First-principles data

Formula & Symmetry & measured & Functional & Remark & Result \\
\hline
cubic lithium chloride (100) on a tetragonal AgYTe2(001) substrate & - & - & r²SCAN+rVV10 & - & interfacial work of separation 0.357 J/m^2; d_min (film–substrate) 2.86 Å; interface dipole potential step ΔV -0.664 eV \\
Au(001) on Sr-ended SrHfO3(101) (orthorhombic perovskite structure) & - & - & r²SCAN+rVV10 & - & equilibrium interfacial distance d0 2.61 Å \\
orthorhombic Ru4Si3(001) on a cubic zinc sulfide (100) substrate & - & - & r²SCAN+rVV10 & - & d_min (film–substrate) 2.12 Å; interface dipole potential step ΔV -2.08 eV \\
P-31m CaSb2O6(10-11) on I4/mmm Bi2O2Se(112) & - & - & r²SCAN+rVV10 with HSE06 band edges & - & band offset VBM(CaSb2O6) − VBM(Bi2O2Se) -2.84 eV; band offset CBM(CaSb2O6) − CBM(Bi2O2Se) 1.01 eV \\
amorphous LaPO4 on GaN & - & - & r²SCAN & a learned potential made the glass & dielectric layer mass density 4.29 g/cm³; ε∞ of the gate dielectric 3.01 \\
Pna21 MgGeN2(010) on F-43m AlP(110) & - & - & r²SCAN+rVV10 & - & interfacial work of separation 1.67 J/m^2; d_min (film–substrate) 1.75 Å; interface dipole potential step ΔV -0.717 eV \\
cubic perovskite potassium tantalate (100) on a β-SiB3(110) substrate, lattice match 2 & - & - & r²SCAN+rVV10 & - & interfacial work of separation 0.985 J/m^2; d_min (film–substrate) 1.43 Å; interface dipole potential step ΔV -2.88 eV \\
Cd2In3Sn3O12 & I212121 & - & r²SCAN & - & net magnetization 0.00 Bohr magnetons per atom \\
Ho3Pt2Al4 & P-6 & - & r²SCAN & - & calculated density 9.26 g/cm³; density of states at the Fermi level 0.544 per eV per atom \\
Zn0.9375Cd0.0625S0.25Se0.75/aluminum phosphide heterojunction, (110) orientation, at the in-plane lattice constant of GaAs0.5P0.5 & - & - & HSE06+SOC & this method failed a lab check: barrier for electrons & band offset CBM(AlP) − CBM(Zn0.9375Cd0.0625S0.25Se0.75) -0.154 eV \\
zircon-type yttrium orthovanadate (100)/zircon-type calcium chromate (100) heterostructure & - & - & r²SCAN+rVV10 with HSE06 band edges & - & band offset VBM(YVO4) − VBM(CaCrO4) 0.350 eV; band offset CBM(YVO4) − CBM(CaCrO4) 1.24 eV \\
Fm-3m TiN(100) on P42/nmc HfO2(100) & - & TiN on HfO2: Schottky barrier for electrons = 2.6 eV (polycrystalline ALD film); TiN on HfO2 (monoclinic): Schottky barrier for holes = 3.7 eV (film, insulator valence band edge below metal Fermi level, photoelectron spectroscopy) & r²SCAN+rVV10 with HSE06 band edges & this method failed a lab check: a barrier's change between two metals on one substrate & Schottky barrier to the conduction band 1.90 eV; Schottky barrier to the valence band 4.40 eV \\
hexagonal ruthenium(10-10) contact to cubic barium oxide (100) & - & - & r²SCAN+rVV10 with HSE06 band edges & this method failed a lab check: a barrier's change between two metals on one substrate & Schottky barrier to the conduction band 0.565 eV; Schottky barrier to the valence band 2.66 eV \\
monolayer MoSSe (S side down) on Cd(0001) & - & - & r²SCAN+rVV10 with HSE06 band edges & this method failed a lab check: a barrier's change between two contacts, against spectra & Schottky barrier to the conduction band 0.197 eV; Schottky barrier to the valence band 1.75 eV \\
NaCl-type sodium iodide (110)/orthorhombic silver thiophosphate (100) heterostructure & - & - & r²SCAN+rVV10 with HSE06 band edges & - & band offset VBM(NaI) − VBM(Ag3PS4) -0.857 eV; band offset CBM(NaI) − CBM(Ag3PS4) 1.32 eV \\
P42/mnm MgF2(110) on I4/mmm XeF2(101), fit 3 & - & - & r²SCAN+rVV10 with HSE06 band edges & - & band offset VBM(MgF2) − VBM(XeF2) -1.73 eV; band offset CBM(MgF2) − CBM(XeF2) 4.02 eV \\